Relaxed structures from a DFT study of Hf on Y's site next to interstitial O in Y2O3 (Ia-3)

They can include metastable forms, forms that only their symmetry keeps from distorting, and reference structures, such as a clean host or a free molecule. Many lattices were held, and may come from another functional. Learned potentials proposed many of the starting structures, and made any amorphous part.

A supercell with the defect (1 Hf, 49 O and 31 Y atoms, charge -2, net moment 1 μB), relaxed in r2SCAN:
81
Lattice="0 10.6089 0 0 0 -10.6089 -10.6089 0 0" pbc="T T T"
Y -7.965 2.962 -10.598
Y -10.57 5.283 -10.563
Y -5.339 10.568 -10.597
O -6.815 1.354 -9.535
O -9.079 6.674 -9.52
O -1.525 9.234 -9.486
O -3.666 3.814 -9.447
O -3.89 1.117 -9.256
O -1.146 1.571 -9.313
O -4.237 6.738 -9.278
O -9.501 3.8 -9.191
O -6.386 9.092 -9.213
O -6.612 4.232 -9.14
O -1.346 6.368 -9.103
O -9.263 9.566 -9.133
Y -5.287 2.643 -8.296
Y -10.607 7.966 -8.28
Y -2.326 0.058 -8.002
Y -2.972 5.321 -7.969
Y -8.259 5.289 -7.945
Y -7.639 10.597 -7.947
Y -0.022 2.66 -7.651
Y -5.291 7.943 -7.654
O -9.234 1.069 -6.816
O -1.359 4.277 -6.781
O -6.686 6.38 -6.821
O -3.947 9.611 -6.84
O -6.339 1.492 -6.674
O -4.272 3.817 -6.706
O -9.57 6.793 -6.662
O -1.041 9.14 -6.695
O -1.493 1.398 -6.389
O -3.812 6.712 -6.389
O -9.105 3.934 -6.322
O -6.803 9.238 -6.334
Y -5.291 0.026 -5.263
Y -0.004 0.02 -5.322
Y -7.928 2.319 -5.273
Y -2.656 3.011 -5.316
Y -5.31 5.32 -5.335
Y -7.983 7.626 -5.285
Y -2.648 8.31 -5.322
Y -0.02 5.321 -5.249
O -6.764 3.936 -4.261
O -1.527 6.697 -4.262
O -9.139 9.245 -4.26
O -3.769 1.389 -4.233
O -3.895 4.344 -3.998
O -9.557 1.505 -3.923
O -1.056 3.789 -3.872
O -6.377 6.803 -3.944
O -4.261 9.104 -3.927
O -1.389 9.622 -3.911
O -6.665 1.042 -3.783
O -9.257 6.361 -3.782
Y -5.146 2.745 -2.899
Y -0.119 7.989 -2.933
Y -7.634 5.292 -2.651
Y -8.3 10.605 -2.652
Y -2.965 10.486 -2.567
Y -2.396 5.146 -2.522
Y -10.599 2.652 -2.262
Y -5.333 7.95 -2.306
O -3.893 6.481 -1.555
O -1.521 1.194 -1.455
O -9.238 4.254 -1.484
O -6.714 9.552 -1.485
O -6.494 3.75 -1.403
O -3.784 3.769 -1.412
O -1.007 6.624 -1.375
O -9.518 9.08 -1.378
O -4.258 1.313 -1.34
O -6.765 6.631 -1.054
O -9.165 1.342 -1.042
O -3.933 9.188 -0.973
O -1.329 3.788 -0.8
Hf -2.811 2.421 -0.186
Y -5.123 5.139 -0.166
Y -2.588 7.655 -0.084
Y -0.131 10.55 -0.074
Y -7.957 8.264 -0.004

A supercell with the defect (1 Hf, 49 O and 31 Y atoms, charge -2, net moment 1 μB), relaxed in HSE06:
81
Lattice="0 10.6089 0 0 0 -10.6089 -10.6089 0 0" pbc="T T T"
Y -7.965 2.968 -10.596
Y -10.575 5.283 -10.563
Y -5.337 10.57 -10.599
O -6.812 1.356 -9.538
O -9.083 6.675 -9.525
O -1.521 9.235 -9.49
O -3.673 3.814 -9.449
O -3.888 1.117 -9.258
O -1.126 1.555 -9.295
O -4.236 6.731 -9.273
O -9.504 3.805 -9.191
O -6.381 9.096 -9.215
O -6.618 4.228 -9.139
O -1.348 6.369 -9.103
O -9.258 9.563 -9.132
Y -5.288 2.645 -8.299
Y -10.607 7.967 -8.284
Y -2.317 0.058 -8.003
Y -2.975 5.319 -7.969
Y -8.265 5.292 -7.946
Y -7.632 10.598 -7.948
Y -0.017 2.66 -7.642
Y -5.292 7.941 -7.649
O -9.228 1.068 -6.812
O -1.36 4.273 -6.776
O -6.686 6.377 -6.819
O -3.944 9.605 -6.84
O -6.339 1.491 -6.675
O -4.269 3.817 -6.707
O -9.567 6.793 -6.664
O -1.04 9.143 -6.698
O -1.486 1.398 -6.386
O -3.816 6.709 -6.388
O -9.103 3.935 -6.325
O -6.801 9.237 -6.337
Y -5.291 0.027 -5.263
Y -0.002 0.017 -5.322
Y -7.926 2.316 -5.271
Y -2.655 3.013 -5.314
Y -5.31 5.317 -5.334
Y -7.983 7.623 -5.284
Y -2.646 8.314 -5.324
Y -0.019 5.324 -5.248
O -6.761 3.936 -4.255
O -1.518 6.703 -4.269
O -9.142 9.243 -4.257
O -3.775 1.391 -4.235
O -3.898 4.336 -3.997
O -9.557 1.504 -3.922
O -1.059 3.793 -3.868
O -6.376 6.802 -3.945
O -4.257 9.107 -3.929
O -1.388 9.618 -3.918
O -6.672 1.036 -3.792
O -9.252 6.358 -3.786
Y -5.143 2.747 -2.896
Y -0.124 7.989 -2.933
Y -8.305 10.604 -2.652
Y -7.631 5.294 -2.649
Y -2.963 10.484 -2.569
Y -2.404 5.144 -2.52
Y -10.599 2.653 -2.259
Y -5.333 7.952 -2.305
O -3.9 6.48 -1.552
O -9.239 4.255 -1.48
O -6.716 9.555 -1.482
O -1.523 1.194 -1.449
O -6.493 3.755 -1.399
O -3.784 3.769 -1.411
O -1.021 6.621 -1.373
O -9.52 9.081 -1.376
O -4.254 1.314 -1.341
O -6.765 6.638 -1.06
O -9.17 1.345 -1.045
O -3.938 9.19 -0.982
O -1.328 3.784 -0.803
Hf -2.816 2.425 -0.193
Y -5.124 5.141 -0.166
Y -2.592 7.657 -0.087
Y -0.129 10.552 -0.07
Y -7.957 8.271 -0.004

A supercell with the defect (1 Hf, 49 O and 31 Y atoms, charge -2, net moment 1 μB), relaxed in PBEsol:
81
Lattice="0 10.6089 0 0 0 -10.6089 -10.6089 0 0" pbc="T T T"
Y -7.964 2.969 -10.596
Y -10.574 5.285 -10.566
Y -5.336 10.568 -10.598
O -6.806 1.355 -9.534
O -9.088 6.675 -9.52
O -1.513 9.236 -9.489
O -3.675 3.821 -9.447
O -3.886 1.123 -9.261
O -1.141 1.564 -9.302
O -4.234 6.737 -9.272
O -9.503 3.809 -9.193
O -6.384 9.099 -9.214
O -6.617 4.225 -9.143
O -1.35 6.372 -9.109
O -9.256 9.56 -9.135
Y -5.288 2.645 -8.3
Y -10.606 7.965 -8.286
Y -2.316 0.056 -8.001
Y -2.979 5.322 -7.968
Y -8.268 5.29 -7.945
Y -7.63 10.598 -7.947
Y -0.017 2.659 -7.642
Y -5.294 7.943 -7.645
O -9.229 1.068 -6.807
O -1.363 4.271 -6.777
O -6.689 6.379 -6.814
O -3.942 9.604 -6.835
O -6.342 1.487 -6.676
O -4.27 3.822 -6.706
O -9.567 6.786 -6.665
O -1.043 9.144 -6.696
O -1.482 1.396 -6.389
O -3.821 6.71 -6.387
O -9.11 3.93 -6.328
O -6.796 9.235 -6.337
Y -5.292 0.027 -5.264
Y -0.003 0.015 -5.321
Y -7.928 2.31 -5.272
Y -2.656 3.015 -5.317
Y -5.311 5.316 -5.334
Y -7.982 7.618 -5.286
Y -2.647 8.315 -5.321
Y -0.02 5.32 -5.25
O -6.757 3.931 -4.253
O -1.513 6.703 -4.271
O -9.146 9.237 -4.257
O -3.779 1.392 -4.233
O -3.896 4.336 -3.996
O -9.557 1.496 -3.921
O -1.062 3.795 -3.87
O -6.378 6.797 -3.943
O -4.257 9.111 -3.926
O -1.39 9.614 -3.908
O -6.673 1.034 -3.795
O -9.252 6.358 -3.79
Y -5.144 2.752 -2.902
Y -0.116 7.985 -2.944
Y -8.307 10.603 -2.653
Y -7.628 5.294 -2.65
Y -2.971 10.49 -2.572
Y -2.399 5.142 -2.515
Y -10.598 2.654 -2.259
Y -5.331 7.95 -2.301
O -9.24 4.255 -1.478
O -3.896 6.482 -1.542
O -6.713 9.553 -1.478
O -1.516 1.191 -1.449
O -6.495 3.76 -1.401
O -3.792 3.774 -1.412
O -1.022 6.629 -1.376
O -9.521 9.087 -1.378
O -4.254 1.314 -1.344
O -6.762 6.637 -1.06
O -9.166 1.347 -1.048
O -3.927 9.191 -0.983
O -1.332 3.793 -0.813
Hf -2.817 2.416 -0.189
Y -5.123 5.137 -0.166
Y -2.592 7.649 -0.079
Y -0.121 10.559 -0.065
Y -7.958 8.272 -0.003

A supercell with the defect (1 Hf, 49 O and 31 Y atoms, charge -2, net moment 1 μB), relaxed in RPBE:
81
Lattice="0 10.6089 0 0 0 -10.6089 -10.6089 0 0" pbc="T T T"
Y -7.965 2.958 -10.597
Y -10.565 5.287 -10.563
Y -5.343 10.567 -10.594
O -6.823 1.352 -9.536
O -9.071 6.671 -9.52
O -1.53 9.236 -9.489
O -3.657 3.819 -9.438
O -1.141 1.575 -9.314
O -4.243 6.747 -9.281
O -3.897 1.109 -9.241
O -9.502 3.794 -9.194
O -6.386 9.084 -9.216
O -6.608 4.24 -9.135
O -1.343 6.366 -9.097
O -9.266 9.572 -9.127
Y -5.29 2.645 -8.292
Y -10.605 7.966 -8.278
Y -2.327 0.056 -7.999
Y -2.97 5.326 -7.966
Y -8.257 5.287 -7.944
Y -7.641 10.596 -7.946
Y -0.023 2.659 -7.653
Y -5.291 7.943 -7.656
O -9.237 1.066 -6.823
O -1.356 4.28 -6.788
O -6.684 6.378 -6.828
O -3.95 9.614 -6.848
O -6.337 1.499 -6.669
O -4.279 3.81 -6.7
O -9.574 6.799 -6.659
O -1.037 9.131 -6.689
O -1.497 1.394 -6.387
O -3.809 6.71 -6.385
O -9.098 3.937 -6.318
O -6.81 9.242 -6.328
Y -5.291 0.027 -5.263
Y -0.003 0.02 -5.322
Y -7.928 2.319 -5.273
Y -2.656 3.01 -5.317
Y -5.312 5.32 -5.336
Y -7.984 7.627 -5.285
Y -2.648 8.308 -5.321
Y -0.018 5.321 -5.248
O -6.769 3.938 -4.264
O -1.534 6.693 -4.268
O -9.135 9.247 -4.265
O -3.763 1.385 -4.241
O -3.894 4.352 -3.997
O -9.561 1.511 -3.927
O -1.05 3.782 -3.877
O -6.374 6.81 -3.946
O -4.265 9.096 -3.931
O -1.386 9.627 -3.902
O -6.663 1.037 -3.777
O -9.259 6.358 -3.774
Y -5.147 2.744 -2.904
Y -0.123 7.992 -2.934
Y -7.634 5.293 -2.651
Y -8.299 10.605 -2.654
Y -2.966 10.48 -2.566
Y -2.392 5.149 -2.524
Y -10.594 2.653 -2.265
Y -5.335 7.951 -2.307
O -3.893 6.485 -1.565
O -1.511 1.183 -1.469
O -9.241 4.262 -1.492
O -6.714 9.557 -1.49
O -6.496 3.74 -1.403
O -3.786 3.775 -1.414
O -1.005 6.633 -1.373
O -9.525 9.071 -1.376
O -4.27 1.312 -1.344
O -9.157 1.338 -1.038
O -6.77 6.627 -1.046
O -3.927 9.192 -0.966
O -1.323 3.792 -0.797
Hf -2.808 2.416 -0.181
Y -5.125 5.142 -0.164
Y -2.586 7.657 -0.086
Y -0.131 10.546 -0.077
Y -7.958 8.263 -0.004
